Calculated properties

NH2NH adsorbed on Rh(111) precovered with 1.9 (EtCp) per nm², 1.57 nm² cell by optB88-vdW//rev-vdW-DF2 (remark: the same calculation in rev-vdW-DF2 missed its lab check on clean surfaces; the clean surface's cell may differ in width) → change in adsorption energy from the clean surface (positive if weaker) 0.50 eV